DFT results

According to DFT (r2SCAN), Hf4O13Ta2 (space group Ima2) has a density of 10.60 g/cm³, an energy above competing phases of 13 meV/atom and a cohesive energy of 7.65 eV/atom.
At the hybrid DFT (HSE06) level, ZrP2S6 (space group R3) shows a theoretical least direct gap of 2.93 eV.